Simulation summary

Y2SnSb [R-3m], (10-11) surface; DFT-r2SCAN; electron work function 3.06 eV